crystal & symmetry & system & functional & remark & result & experiment \\
\hline
AgIn$_{2}$AlAs$_{2}$Te$_{2}$ & P-4m2 & - & r2SCAN+rVV10 & - & G 20 GPa; elastic modulus (E) 55 GPa & - \\
KAlSb$_{4}$ (101) & Pnma & - & r2SCAN+rVV10 & perhaps lowered by a distortion & surface energy γ 0.6 J/m^2 & - \\
RbBaPS$_{4}$ & Pnma & - & r2SCAN+rVV10 & - & net magnetization 0.0 μB per atom & - \\
YCuTe2 & P2/m & - & DFT-HSE06 & - & mean atomic volume 28 Å3/atom & - \\
Ti$_{3}$Ni$_{4}$Ga$_{2}$ (01-13) & P-3m1 & spin-restricted & DFT-r2SCAN & - & surface energy γ 2.0 J/m^2 & - \\
ScGeTe$_{3}$ (001) & P2$_{1}$/m & - & r2SCAN+rVV10 & - & surface energy γ 0.2 J/m^2 & - \\
Rb$_{3}$AuPb$_{4}$ & Pmmn & - & DFT-HSE06 & - & calculated bandgap 0.7 eV & - \\
InGaTe & P3m1 & - & DFT-r2SCAN & - & net magnetization 0.0 μB per atom & - \\
ScMoGe (11-21) & P-62m & - & DFT-r2SCAN & on the second side of (11−21), next to Mo and Sc & activation barrier E$_{a}$ for H$_{2}$(ads) dissociation calculated with the r2SCAN functional 0.07 eV; DFT-r2SCAN energy of side-by-side H$_{2}$ dissociation products -0.86 eV & - \\
α-tungsten monocarbide (10-11) & - & - & DFT-r2SCAN & - & surface energy γ 4.0 J/m^2 & WC (P-6m2): mean surface energy 2.8 J/m² \\
Na2CuO2 & Immm & (103) surface & DFT-r2SCAN & - & surface energy γ 0.5 J/m^2 & - \\
Ca$_{5}$Ni$_{2}$Sb & I4/mcm & H$_{\mathrm{i}}$ center & DFT-r2SCAN & - & H binding energy (one added atom) 0.88 eV; relaxation volume of one H interstitial -4.6 Å³; change in total magnetization of the cell upon insertion of one H atom 0.00 μB & - \\